Calculated properties

the gas-phase proton-transfer reaction W(CH3O)3Cl2 + CH3OH → W(CH3O)4Cl + HCl was studied in PBE0-D3(BJ)//ωB97X-D3(BJ) (remark: the same calculation in ωB97M-V missed its lab check on transition metals' reaction enthalpies; strong spin-orbit coupling is left out), where its heat of reaction ΔH at 298 K equals 22.8 kJ/mol.
Within r2SCAN on HSE06 geometries, a nitrogen substitutional on oxygen complexed with a calcium substitutional on yttrium (NO–CaY) in cubic yttria in Ia-3, no. 206 (charge +1, spin 1/2, on the Y site with 6 O at a mean 2.28 Å, about C1 symmetry, nucleus: O with 4 Y at 2.27 to 2.33 Å, 2.89 Å from the atom with the most spin) (remark: in a test radical the isotropic part was over 25% off the all-electron value) is found to have an isotropic ¹⁷O HFCC of -4.95 MHz and an anisotropic part b of the ¹⁷O hyperfine interaction (A∥ = a_iso + 2b) of -3.62 MHz.
Within ωB97M-V//ωB97X-D3(BJ), the gas-phase silylation Ti(CH3)Cl3 + Si2Cl6 → Ti(SiCl3)(CH3)Cl2 + SiCl4 (remark: not checked against measurements) is found to have a 298 K activation enthalpy for the singlet channel measured from the separated-reactant asymptote of 205.5 kJ/mol.
A chromium substitutional on zinc (CrZn) in zinc oxide (ZnO) (charge +1, spin 3/2, about Cs symmetry, nucleus: O with 1 Cr at 1.91 Å and 3 Zn at 1.99 to 2.04 Å, 1.91 Å from the atom with the most spin, mean of 2 alike) was studied in DD-PBE0 on HSE06 geometries, where its isotropic ¹⁷O HFCC equals -8.93 MHz, its anisotropic part b of the ¹⁷O hyperfine interaction (A∥ = a_iso + 2b) equals -2.51 MHz, its ¹⁷O NQCC equals 1.16 MHz and its integrated spin magnetization in the atom's Voronoi volume equals 0.053 electrons.
Within RPBE//r2SCAN+rVV10, the ligand transfer F* + GaCl3 → Cl* + GaFCl2, which hands Cl to a top Zn atom (originally bonded to 5 F) on (110) ZnF2 surface (1.65 nm² cell) (remark: not checked against measurements) is found to have an E_ads before reaction (negative = bound) of -0.30 eV and a net reaction energy including product desorption, relative to the separated reactants of 0.25 eV.
Within PBEsol on HSE06 geometries, an oxygen substitutional on arsenic complexed with a beryllium substitutional on gallium (OAs–BeGa) in gallium arsenide (GaAs) (charge -1, spin 1/2, about Cs symmetry, nucleus: As with 4 Ga at 2.46 Å, 6.21 Å from the atom with the most spin, mean of 2 alike) (remark: this charge is never the stable one; rough, as it's sensitive to the k-mesh; the sign means little, as η is near 1) is found to have a ⁷⁵As nuclear quadrupole coupling constant of -7.64 MHz.
the product complex (PC) for TiH2Br2 + H2 → TiH3Br + HBr (protolysis, gas phase) (singlet) was studied in ωB97X-D3(BJ), where its H-Br bond distance (bond that forms during the reaction) equals 1.43 Å and its Mayer bond order of the new H–Br bond made by the reaction equals 0.95.
Within DFT-r2SCAN, an O atom (bonded to 1 In and 2 Zn; 3.84 Å from the defect) at interstitial H (charge +1; as a hydroxyl; nearest metals In at 2.6 Å, In at 2.7 Å, In at 3.0 Å, In at 3.1 Å and In at 3.1 Å) in In-Zn-O in the amorphous phase (In:Zn at. ratio 2:1) (remark: not checked against measurements; a learned potential made the glass; includes a lasting rearrangement of the glass; without the cell's charged background, about 0.2 eV higher per unit of positive charge; with the core hole its sign may differ) is found to have an initial-state ΔBE(O 1s) vs. the O mean in the defect-free film of -0.10 eV and an O 1s BE shift (initial state only, same atom, defective minus pristine) of 0.15 eV.
A C atom (bonded to O and 2 C, and to O of the surface) of intact adsorbed acetone on monoclinic ZrO2(-111) hydroxylated to 4.5 bridged OH groups/nm² (coverage 0.75 per nm²) was studied in r2SCAN on r2SCAN+rVV10 geometries (remark: a bond of the surface opens), where its initial-state Bader charge of C (no core hole) equals 1.06 e, its atoms-in-molecules (AIM) charge on C with the core vacancy present and its charge counted equals -0.06 e and its Bader electron gain ΔN of the adsorbate in response to core ionization (overestimates the transferred charge) equals 0.60.
Within optB88-vdW//rev-vdW-DF2, the reaction Rh(EtCp)(chd)* → Rh(cyclo[CH2CHCHCHCHCH])(EtCp)* + H* on Rh(211) precovered with 7.3 CO per nm² (1.78 nm² cell, chd: 1,3-cyclohexadiene) (remark: the same calculation in rev-vdW-DF2 missed its lab check on clean surfaces' barriers; the barrier may be far too high, as the path may not begin at the reactant's lowest pose; the barrier may be too low, as DFT didn't follow the whole path) is found to have an activation energy from the adsorbed reactant of 1.88 eV and a transition-state energy relative to the gas-phase reactant of -0.95 eV.
Within collision-limit rate theory on CCSD(T)//ωB97X-D3(BJ), the gas-phase proton-transfer reaction Ni(CH3O)Cl + CH3OH → Ni(CH3O)2 + HCl (remark: the same calculation in ωB97M-V missed its lab check on rates; no saddle was found, and the real rate may be far lower; a large T1 diagnostic) is found to have an upper limit to log₁₀ k at 100 °C (high-pressure limit, k in cm³ molecule⁻¹ s⁻¹) of -20.1, an upper limit to log₁₀ k at 200 °C (high-pressure limit, k in cm³ molecule⁻¹ s⁻¹) of -18.1, an upper limit to log₁₀ k at 300 °C (high-pressure limit, k in cm³ molecule⁻¹ s⁻¹) of -16.8 and an upper limit to log₁₀ k at 400 °C (high-pressure limit, k in cm³ molecule⁻¹ s⁻¹) of -15.9.
Within DFT-HSE06, interstitial-type O defect near the boundary of non-crystalline HfO2 on non-crystalline In2O3 (2.3 Å into the amorphous In2O3 from interface 2, bonded to 1 In + 1 O at charge +2, bonded to 3 In at charge -2, Fermi level at the VBM of amorphous In2O3, against O2 molecules) (remark: one site in one model; the defect moves or rebonds away from this site; not converged with the cell's size; its depth differs with its charge; not checked against measurements) is found to have an E^f (q = -1) of 3.44 eV and an E^f (q = -2) of 5.16 eV.
Within transition-state theory with Eckart tunneling on r2SCAN-D4//ωB97X-D3(BJ), the oxidative addition reaction Pt(CH2CHCH2)2 + HBr → PtH(CH2CHCH2)2Br in the gas phase (remark: the same calculation in ωB97M-V missed its lab check on rates; may be far slower at low pressure) is found to have a log10 of the high-pressure-limit rate constant (cm³ molecule⁻¹ s⁻¹) at 100 °C of -17.8, a log10 of the high-pressure-limit rate constant (cm³ molecule⁻¹ s⁻¹) at 200 °C of -16.8, a log10 of the high-pressure-limit rate constant (cm³ molecule⁻¹ s⁻¹) at 300 °C of -16.1 and a log10 of the high-pressure-limit rate constant (cm³ molecule⁻¹ s⁻¹) at 400 °C of -15.6.
A gold substitutional on lithium (AuLi) in ferroelectric lithium tantalate was studied in DFT-HSE06 (remark: a further charge may be stable), where its most positive thermodynamically stable charge state equals 4 e and its lowest value of q among the stable charge states equals 0.00 e.
Within rev-vdW-DF2, the reaction Hf(cyclo[CCHCHCHCH])CpCl2* → HfCpCl2* + cyclo[CCHCHCHCH]* on Hf/N-terminated HfN(100) (remark: this method puts whole depositions too far uphill) is found to have a reaction energy for separately adsorbed reactants and products of 0.57 eV.
a (111) superlattice of rock-salt MgO and ZnO (2 and 2 cation planes in turn, stress-free, space group R-3m, pseudocubic axes a ≤ b ≤ c, single domain at 0 K and fixed strain) was studied in DFT-PBEsol (remark: not checked against measurements; r2SCAN+rVV10 misses the rise in permittivity seen in real (Be,Mg)O films), where its finite-field dielectric constant along the stacking direction between ±1 MV/cm equals 14.7, its field-induced out-of-plane polarization at 1 MV/cm equals 1.21 μC cm⁻² and its stored energy density U at 1 MV/cm along the stacking direction equals 0.60 J/cm³.
Within r2SCAN+rVV10, an isolated B adatom on Mo(100) (remark: not checked against measurements; the slab's magnetism may be an artefact) is found to have an E_ads (vs. isolated atom, negative = bound) of -7.640 eV.
The rearranged defect that replaces one Pd with C in PdSi in Pnma was studied in RPBE + defect scattering theory (remark: not checked against measurements; less reliable, as a host atom has left its site), where its orientationally averaged specific residual resistivity (dilute limit) equals 35.7 μΩ cm per at.%.
Within DFT-PBEsol, an adsorbed gold cluster of 3 atoms on single-layer MoSe2 (lowest form found, unreacted with the surface) (remark: the same calculation in r2SCAN+rVV10 missed its lab check) is found to have an E_b = [n E_adatom/slab − E_cluster/slab − (n − 1) E_slab]/n of 0.96 eV, a detachment energy of one atom to an isolated adatom of 1.14 eV, an E_f/atom, referenced to the bulk metal of 1.67 eV and a cluster binding energy per atom with respect to atoms in vacuum (> 0 if bound) of 2.06 eV.
Within r2SCAN on r2SCAN+rVV10 geometries, a C atom (bonded to 2 H, O and C) of intact adsorbed EtOH on hydroxylated m-HfO2(-111) with 2.3 terminal OH, 2.3 bridging OH and 2.3 H2O per nm² (coverage 0.76 per nm²) is found to have an initial-state Bader charge of C (no core hole) of 0.46 e, an atoms-in-molecules (AIM) charge on C with the core vacancy present and its charge counted of -0.62 e and a Bader electron gain ΔN of the adsorbate in response to core ionization (overestimates the transferred charge) of 0.13.
HCOO adsorbed on (10-15)-oriented Ru precovered with ethylbenzene at 1.8 × 10¹⁴ molecules/cm² (1.69 nm² cell, PhEt: ethylbenzene) was studied in optB88-vdW//rev-vdW-DF2 (remark: the same calculation in rev-vdW-DF2 missed its lab check on clean surfaces), where its formation energy (gas-phase references: H2O, CH4, H2) equals -0.32 eV.
An In atom (bonded to 5 O at 2.11 to 2.20 Å) in amorphous In-Ga-Zn-O (In:Ga:Zn = 2:1:2) (defect-free, quenched sample 5) was studied in DFT-r2SCAN (remark: such values missed their lab check, which had only other elements; a learned potential made the glass; the sign means little, as η is near 1), where its quadrupole coupling constant C_Q of ¹¹⁵In equals 195 MHz and its η (EFG) equals 0.96.
one oxygen atom introduced into the amorphous Ru80P20 structure (in one cell, at the most stable site, with nearby atoms Ru 1.97, Ru 2.01, Ru 2.01, Ru 2.04 Å away, without zero-point energy) was studied in RPBE on rescaled r2SCAN geometries (remark: not checked against measurements; a learned potential made the glass), where its solution energy E_sol at the lowest-energy site (per atom, referenced to triplet O2 gas) equals -0.07 eV.
A surface Ni atom (bonded to 4 Si, and to I and Hf of the adsorbate; 0.3 Å above the adsorbate-free surface's top heavy atom) beside intact adsorbed HfI4 on clean NiSi(010) (Pnma setting, b the shortest axis) (coverage 0.89 per nm²) was studied in r2SCAN ΔSCF on r2SCAN+rVV10 geometries (remark: its lab check passed, but had no case like this; the thin slab distorts; the surface is metastable, as it has a lower form; partly dissociated, with a bond stretched by over 18%; its calibration, in a metal, may not carry over; at best metastable, as a reacted form is lower), where its Ni 2p3/2 core-level binding energy relative to E_F (calibrated against one experimental peak) equals 853.10 eV.